Simulation summary

## the gas-phase dissociative electron attachment e⁻ + MnCp(C2H4)(CO)2 → MnCp(CO)2⁻ + C2H4
B2GP-PLYP-D3(BJ)//ωB97X-D3(BJ) results
remark: not checked against measurements; the double hybrid and the other functionals disagree; spin-contaminated
thermochemical threshold Eth(0 K): 1.35 eV

## gas-phase dissociative ionization e⁻ + Sn(tBu)(NMe2)2 → Sn(tBu)(NMe2) + NMe2⁺ (rearranged) + 2 e⁻
ωB97M-V//ωB97X-D3(BJ) results
remark: not checked against measurements
thermochemical threshold Eth(0 K): 6.95 eV

## gas-phase ion-pair formation e⁻ + Hf(OMe)4(PMe3) → Hf(OMe)3(PMe3)⁺ + OCH3⁻ + e⁻
PBE0-D3(BJ)//ωB97X-D3(BJ) results
remark: not checked against measurements
thermochemical threshold Eth(0 K): 7.29 eV

## gas-phase ion-pair formation e⁻ + NbCl5(NHMe2) → NbCl4(NHMe2)⁺ + Cl⁻ + e⁻
B2GP-PLYP-D3(BJ)//ωB97X-D3(BJ) results
remark: not checked against measurements
thermochemical threshold Eth(0 K): 6.58 eV

## gas-phase dissociative ionization e⁻ + Fe(iPr-amd)2 → Fe(iPr-amd) + iPr-amd⁺ (rearranged) + 2 e⁻, iPr-amd: N,N'-diisopropylacetamidinato
PBE0-D3(BJ)//ωB97X-D3(BJ) results
remark: not checked against measurements; a ground state's spin is unsure
thermochemical threshold Eth(0 K): 9.79 eV

## gas-phase ion-pair formation e⁻ + InMe2(nBu) → InMe(nBu)⁺ + CH3⁻ + e⁻
CCSD(T)//ωB97X-D3(BJ) results
remark: not checked against measurements
thermochemical threshold Eth(0 K): 8.23 eV

## gas-phase ion-pair formation e⁻ + GeH2(NMe2) → GeH2⁻ + NMe2⁺ (rearranged) + e⁻
CCSD(T)//ωB97X-D3(BJ) results
remark: not checked against measurements
thermochemical threshold Eth(0 K): 6.80 eV

## the gas-phase dissociative ionization e⁻ + Ti(MeCp)H3 → Ti(MeCp)H2 + H⁺ + 2 e⁻
CCSD(T)//ωB97X-D3(BJ) results
remark: not checked against measurements; some of this molecule's thresholds have a large triples correction
thermochemical threshold Eth(0 K): 16.12 eV

## gas-phase dissociative ionization e⁻ + GeH(NMe2)2 → GeH(NMe2) + NMe2⁺ (rearranged) + 2 e⁻
r2SCAN-D4//ωB97X-D3(BJ) results
remark: not checked against measurements
thermochemical threshold Eth(0 K): 7.25 eV

## gas-phase dissociative electron attachment e⁻ + Zr(OMe)4(NHMe2) → Zr(OMe)3(NHMe2)⁻ + OCH3
ωB97M-V//ωB97X-D3(BJ) results
remark: not checked against measurements
thermochemical threshold Eth(0 K): 4.94 eV

## gas-phase dissociative ionization e⁻ + Ni(OH)(dmamp) → Ni(dmamp) + OH⁺ + 2 e⁻, dmamp: 1-dimethylamino-2-methyl-2-propoxo
PBE0-D3(BJ)//ωB97X-D3(BJ) results
remark: not checked against measurements
thermochemical threshold Eth(0 K): 17.10 eV

## the gas-phase dissociative electron attachment e⁻ + PMe2(OiPr) → PMe2⁻ + OiPr
PBE0-D3(BJ)//ωB97X-D3(BJ) results
remark: not checked against measurements
thermochemical threshold Eth(0 K): 2.99 eV

## gas-phase ion-pair formation e⁻ + S(NEtMe)2 → S(NEtMe)⁻ + NEtMe⁺ (rearranged) + e⁻
ωB97M-V//ωB97X-D3(BJ) results
remark: not checked against measurements
thermochemical threshold Eth(0 K): 6.01 eV

## gas-phase ion-pair formation e⁻ + Co(NH2)(iPr-amd) → Co(NH2)⁻ + iPr-amd⁺ (rearranged) + e⁻, iPr-amd: N,N'-diisopropylacetamidinato
PBE0-D3(BJ)//ωB97X-D3(BJ) results
remark: not checked against measurements
thermochemical threshold Eth(0 K): 8.58 eV

## gas-phase ion-pair formation e⁻ + InCl3(OMe2) → InCl3⁻ + Me2O⁺ + e⁻
CCSD(T)//ωB97X-D3(BJ) results
remark: not checked against measurements
thermochemical threshold Eth(0 K): 8.60 eV

## ion-pair production in the gas phase (e + Cr(CO)4(PF3) → CO⁺ + Cr(CO)3(PF3)⁻ + e)
B2GP-PLYP-D3(BJ)//ωB97X-D3(BJ) results
remark: not checked against measurements
thermochemical threshold Eth(0 K): 13.83 eV

## dissociative electron attachment to gas-phase AsH2(NiPr2) yielding H⁻ and AsH(NiPr2)
PBE0-D3(BJ)//ωB97X-D3(BJ) results
remark: not checked against measurements
thermochemical threshold Eth(0 K): 2.06 eV

## gas-phase electron-impact dissociative ionization of NbCl5·py to NbCl4·py⁺ + a neutral Cl atom, with 2 electrons outgoing, py: pyridine
B2GP-PLYP-D3(BJ)//ωB97X-D3(BJ) results
remark: not checked against measurements
thermochemical threshold Eth(0 K): 10.00 eV

## gas-phase dissociative ionization e⁻ + TeCl(SMe) → TeCl + SMe⁺ (rearranged) + 2 e⁻
ωB97M-V//ωB97X-D3(BJ) results
remark: not checked against measurements
thermochemical threshold Eth(0 K): 10.02 eV

## gas-phase dissociative ionization e⁻ + Co(CO)2(NO)(NMe3) → Co(CO)(NO)(NMe3)⁺ + CO + 2 e⁻
B2GP-PLYP-D3(BJ)//ωB97X-D3(BJ) results
remark: not checked against measurements
thermochemical threshold Eth(0 K): 8.07 eV

## gas-phase dissociative electron attachment e⁻ + ZrF3(NMe2) → ZrF3⁻ + NMe2
CCSD(T)//ωB97X-D3(BJ) results
remark: not checked against measurements
thermochemical threshold Eth(0 K): 2.84 eV

## process e⁻ + MoF5(NiPr2) → MoF5⁻ + NiPr2 (DEA, gas phase)
PBE0-D3(BJ)//ωB97X-D3(BJ) results
remark: not checked against measurements
thermochemical threshold Eth(0 K): -1.28 eV

## gas-phase ion-pair formation e⁻ + AsH2(NMe2) → AsH2⁻ + NMe2⁺ (rearranged) + e⁻
B2GP-PLYP-D3(BJ)//ωB97X-D3(BJ) results
remark: not checked against measurements
thermochemical threshold Eth(0 K): 6.89 eV

## e + TaCl3(OH) → TaCl2(OH)⁻ + Cl (gas-phase dissociative attachment, rearranged anion)
PBE0-D3(BJ)//ωB97X-D3(BJ) results
remark: not checked against measurements
thermochemical threshold Eth(0 K): 3.43 eV

## the gas-phase dissociative ionization e⁻ + BMe2(tBu) → BMe(tBu) + CH3⁺ + 2 e⁻
B2GP-PLYP-D3(BJ)//ωB97X-D3(BJ) results
remark: not checked against measurements
thermochemical threshold Eth(0 K): 14.08 eV

## gas-phase dissociative ionization e⁻ + CoCp(NMe3) → Co(NMe3)⁺ + Cp + 2 e⁻
PBE0-D3(BJ)//ωB97X-D3(BJ) results
remark: not checked against measurements
thermochemical threshold Eth(0 K): 9.13 eV

## gas-phase ion-pair formation e⁻ + Pt(MeCp)Me2(NH2) → Pt(MeCp)Me2⁺ + NH2⁻ + e⁻
PBE0-D3(BJ)//ωB97X-D3(BJ) results
remark: not checked against measurements
thermochemical threshold Eth(0 K): 8.17 eV

## gas-phase dissociative ionization e⁻ + PtCl2(PMe3) → PtCl(PMe3) + Cl⁺ + 2 e⁻
r2SCAN-D4//ωB97X-D3(BJ) results
remark: not checked against measurements; includes a large, rough spin-orbit shift
thermochemical threshold Eth(0 K): 16.72 eV

## the gas-phase ion-pair formation e⁻ + MgPhCl → MgPh⁺ + Cl⁻ + e⁻
ωB97M-V//ωB97X-D3(BJ) results
remark: not checked against measurements
thermochemical threshold Eth(0 K): 7.84 eV

## the gas-phase dissociative electron attachment e⁻ + BMe2(dmae) → BMe(dmae)⁻ (rearranged) + CH3, dmae: 2-dimethylaminoethoxo
PBE0-D3(BJ)//ωB97X-D3(BJ) results
remark: not checked against measurements
thermochemical threshold Eth(0 K): 4.35 eV

## the gas-phase dissociative ionization e⁻ + PMe2(NiPr2) → PMe2⁺ + NiPr2 + 2 e⁻
ωB97M-V//ωB97X-D3(BJ) results
remark: not checked against measurements
thermochemical threshold Eth(0 K): 10.74 eV

## the gas-phase dissociative ionization e⁻ + Ti(vinyl)(NMe2)3 → Ti(vinyl)(NMe2)2 + NMe2⁺ (rearranged) + 2 e⁻
B2GP-PLYP-D3(BJ)//ωB97X-D3(BJ) results
remark: not checked against measurements
thermochemical threshold Eth(0 K): 9.44 eV